Computed values

pair of neutral Nb and Ag atoms in vacuum, lowest electronic state found, relative to the separate atoms; scalar-relativistic ωB97M-V (remark: not checked against measurements); interaction energy (0.7 Å apart): 945.9 eV; interaction energy (0.8 Å apart): 555.9 eV; interaction energy (0.9 Å apart): 331.1 eV; interaction energy (1 Å apart): 203.0 eV; interaction energy (1.1 Å apart): 127.8 eV; interaction energy (1.2 Å apart): 81.90 eV
an isolated pair of neutral Ne and Tl atoms, lowest electronic state found, relative to the separate atoms; scalar-relativistic Hartree-Fock (remark: not checked against measurements); interaction energy (0.6 Å apart): 701.5 eV; interaction energy (0.7 Å apart): 414.4 eV; interaction energy (0.8 Å apart): 256.0 eV
pair of neutral He and Cl atoms in vacuum, lowest electronic state found, relative to the separate atoms; scalar-relativistic ωB97M-V (remark: not checked against measurements); interaction energy (2 Å apart): 0.334 eV; interaction energy (2.2 Å apart): 0.144 eV; interaction energy (2.4 Å apart): 0.057 eV; interaction energy (2.6 Å apart): 0.019 eV
pair of neutral He and Ru atoms in vacuum, lowest electronic state found, relative to the separate atoms; scalar-relativistic PBE0 (remark: not checked against measurements); interaction energy (0.7 Å apart): 67.42 eV; interaction energy (0.8 Å apart): 40.77 eV; interaction energy (0.9 Å apart): 25.01 eV; interaction energy (1 Å apart): 15.31 eV; interaction energy (1.1 Å apart): 9.334 eV; interaction energy (1.2 Å apart): 5.696 eV
pair of neutral Al and Co atoms in vacuum, lowest electronic state found, relative to the separate atoms; scalar-relativistic MP2 (remark: not checked against measurements); interaction energy (0.45 Å apart): 950.3 eV; interaction energy (0.5 Å apart): 699.5 eV; interaction energy (0.6 Å apart): 403.7 eV; interaction energy (0.7 Å apart): 245.6 eV; interaction energy (0.8 Å apart): 147.4 eV; interaction energy (0.9 Å apart): 87.18 eV
pair of neutral Sb and I atoms in vacuum, lowest electronic state found, relative to the separate atoms; scalar-relativistic r²SCAN (remark: not checked against measurements); interaction energy (0.8 Å apart): 777.7 eV; interaction energy (0.9 Å apart): 496.0 eV; interaction energy (1 Å apart): 317.1 eV; interaction energy (1.1 Å apart): 206.3 eV; interaction energy (1.2 Å apart): 137.3 eV; interaction energy (1.3 Å apart): 93.12 eV
pair of neutral Sc and I atoms in vacuum, lowest electronic state found, relative to the separate atoms; scalar-relativistic MP2 (remark: not checked against measurements); interaction energy (2.2 Å apart): -2.198 eV
pair of neutral Xe and Tl atoms in vacuum, lowest electronic state found, relative to the separate atoms; scalar-relativistic CCSD(T) (remark: not checked against measurements); interaction energy (0.45 Å apart): 6497.2 eV; interaction energy (0.5 Å apart): 4731.0 eV; interaction energy (0.6 Å apart): 2667.8 eV; interaction energy (0.7 Å apart): 1558.9 eV; interaction energy (0.9 Å apart): 606.3 eV; interaction energy (1 Å apart): 387.5 eV
pair of neutral H and Ar atoms in vacuum, lowest electronic state found, relative to the separate atoms; scalar-relativistic MP2 (remark: not checked against measurements); interaction energy (1.2 Å apart): 3.859 eV; interaction energy (1.3 Å apart): 2.954 eV; interaction energy (1.4 Å apart): 2.270 eV; interaction energy (1.5 Å apart): 1.743 eV; interaction energy (1.6 Å apart): 1.336 eV; interaction energy (1.8 Å apart): 0.773 eV
an isolated pair of neutral Na and Cr atoms, lowest electronic state found, relative to the separate atoms; scalar-relativistic CCSD(T) (remark: not checked against measurements); interaction energy (1.6 Å apart): 4.724 eV; interaction energy (1.8 Å apart): 2.063 eV
pair of neutral Ba and Tl atoms in vacuum, lowest electronic state found, relative to the separate atoms; scalar-relativistic r²SCAN (remark: not checked against measurements); interaction energy (0.9 Å apart): 597.2 eV; interaction energy (1 Å apart): 378.8 eV; interaction energy (1.1 Å apart): 244.4 eV
pair of neutral Cs and Pt atoms in vacuum, lowest electronic state found, relative to the separate atoms; scalar-relativistic CCSD(T) (remark: not checked against measurements; lacks spin-orbit coupling, which matters here); interaction energy (2 Å apart): 0.482 eV; interaction energy (2.2 Å apart): -1.715 eV; interaction energy (2.4 Å apart): -2.369 eV
pair of neutral Cl and Ba atoms in vacuum, lowest electronic state found, relative to the separate atoms; scalar-relativistic r²SCAN (remark: not checked against measurements); interaction energy (2 Å apart): -0.526 eV; interaction energy (2.2 Å apart): -3.350 eV
pair of neutral Ni and Os atoms in vacuum, lowest electronic state found, relative to the separate atoms; scalar-relativistic ωB97M-V (remark: not checked against measurements; lacks spin-orbit coupling, which matters here); interaction energy (1 Å apart): 141.6 eV; interaction energy (1.1 Å apart): 84.70 eV; interaction energy (1.2 Å apart): 50.78 eV; interaction energy (1.3 Å apart): 30.40 eV; interaction energy (1.4 Å apart): 18.07 eV; interaction energy (1.5 Å apart): 10.57 eV
pair of neutral Hf and Au atoms in vacuum, lowest electronic state found, relative to the separate atoms; scalar-relativistic r²SCAN (remark: not checked against measurements); interaction energy (1 Å apart): 297.0 eV
pair of neutral Ti and Ge atoms in vacuum, lowest electronic state found, relative to the separate atoms; scalar-relativistic MP2 (remark: not checked against measurements; less sure, as one determinant describes the pair poorly); interaction energy (1.3 Å apart): 26.61 eV; interaction energy (1.4 Å apart): 17.22 eV
pair of neutral Tc and Pb atoms in vacuum, lowest electronic state found, relative to the separate atoms; scalar-relativistic MP2 (remark: not checked against measurements; lacks spin-orbit coupling, which matters here; less sure, as one determinant describes the pair poorly); interaction energy (1.5 Å apart): 37.14 eV; interaction energy (2 Å apart): 2.079 eV
pair of neutral N and Cd atoms in vacuum, lowest electronic state found, relative to the separate atoms; scalar-relativistic ωB97M-V (remark: not checked against measurements); interaction energy (0.15 Å apart): 10999.6 eV; interaction energy (0.2 Å apart): 6429.1 eV; interaction energy (0.25 Å apart): 4006.2 eV; interaction energy (0.3 Å apart): 2618.3 eV; interaction energy (0.35 Å apart): 1794.4 eV; interaction energy (0.4 Å apart): 1283.2 eV
an isolated pair of neutral Sc and Zr atoms, lowest electronic state found, relative to the separate atoms; scalar-relativistic ωB97M-V (remark: not checked against measurements); interaction energy (1.2 Å apart): 51.31 eV; interaction energy (1.3 Å apart): 32.89 eV; interaction energy (1.4 Å apart): 20.74 eV; interaction energy (1.5 Å apart): 12.48 eV; interaction energy (1.6 Å apart): 7.098 eV; interaction energy (1.8 Å apart): 1.680 eV
pair of neutral Na and La atoms in vacuum, lowest electronic state found, relative to the separate atoms; scalar-relativistic PBE0 (remark: not checked against measurements); interaction energy (1.8 Å apart): 7.047 eV; interaction energy (2 Å apart): 3.489 eV; interaction energy (2.2 Å apart): 1.692 eV; interaction energy (2.4 Å apart): 0.709 eV; interaction energy (2.6 Å apart): 0.128 eV; interaction energy (2.8 Å apart): -0.220 eV
pair of neutral He and Ag atoms in vacuum, lowest electronic state found, relative to the separate atoms; scalar-relativistic r²SCAN (remark: not checked against measurements); interaction energy (0.07 Å apart): 10980.4 eV; interaction energy (0.1 Å apart): 6374.7 eV; interaction energy (0.125 Å apart): 4396.2 eV; interaction energy (0.15 Å apart): 3189.1 eV; interaction energy (0.2 Å apart): 1881.1 eV; interaction energy (0.25 Å apart): 1222.9 eV
pair of neutral Br and Bi atoms in vacuum, lowest electronic state found, relative to the separate atoms; scalar-relativistic r²SCAN (remark: not checked against measurements; lacks spin-orbit coupling, which matters here); interaction energy (1.1 Å apart): 170.9 eV; interaction energy (1.2 Å apart): 113.2 eV; interaction energy (1.3 Å apart): 75.79 eV; interaction energy (1.4 Å apart): 50.81 eV; interaction energy (1.5 Å apart): 33.73 eV; interaction energy (1.6 Å apart): 21.93 eV
pair of neutral Ni and Mo atoms in vacuum, lowest electronic state found, relative to the separate atoms; scalar-relativistic Hartree-Fock (remark: not checked against measurements); interaction energy (0.6 Å apart): 1015.9 eV; interaction energy (0.7 Å apart): 545.6 eV; interaction energy (0.8 Å apart): 308.2 eV; interaction energy (0.9 Å apart): 182.8 eV; interaction energy (1 Å apart): 112.4 eV; interaction energy (1.1 Å apart): 70.91 eV
pair of neutral O and W atoms in vacuum, lowest electronic state found, relative to the separate atoms; scalar-relativistic ωB97M-V (remark: not checked against measurements); interaction energy (0.2 Å apart): 9270.8 eV; interaction energy (0.25 Å apart): 5674.6 eV; interaction energy (0.3 Å apart): 3682.0 eV; interaction energy (0.35 Å apart): 2454.5 eV; interaction energy (0.4 Å apart): 1685.7 eV; interaction energy (0.45 Å apart): 1194.0 eV